First-principles data

hybrid DFT (HSE06) predicts that interstitial ruthenium in ordered GeSe0.25S0.75 (space group P-1, #2) (alloy with an ordered atomic arrangement) has a r_min(Ru–Ge), charge state q = +2 of 2.35 Å, a r_min(Ru–S), charge state q = +1 of 2.38 Å, a r_min(Ru–S), charge state q = 0 of 2.35 Å, a r_min(Ru–S), charge state q = -1 of 2.32 Å and a r_min(Ru–S), charge state q = -2 of 2.30 Å.